Calculated properties

| Compound | Case | Functional | Remark | Result |
|---|---|---|---|---|
| BAs (F-43m) with Mg on 6.25% of the B sites (2.3×10²¹ cm⁻³) | periodic array of neutral dopants, at the undoped r2SCAN lattice, no spin-orbit coupling | LAK on r2SCAN geometries | the same calculation in HSE06 missed its lab check | calculated band gap change of the undoped host at the same hole concentration in a jellium background 0.036 eV; optical effective mass of the undoped host with the same number of holes in a jellium background 0.389 mₑ; unscreened ħω_p (undoped host, same hole concentration in jellium) 2.84 eV |
| hexagonal wurtzite CdS (P6₃mc) containing 2.8×10²⁰ Br per cm³ on S sites, 1.39% of them | periodically repeated neutral impurity, at the pure host's r2SCAN+rVV10 lattice constants, SOC not included | LAK on r2SCAN geometries | the same calculation in HSE06 missed its lab check | calculated bandgap shift of the undoped host with the same number of added electrons and a uniform compensating background 0.000 eV; optical gap widening in a charged cell of the undoped host with as many extra electrons and a uniform positive background 0.715 eV; electron optical effective mass (undoped host, same electron concentration, jellium background) 0.317 mₑ; unscreened plasma energy Ep of the undoped host with an equal conduction-electron density on a uniform positive background 1.10 eV |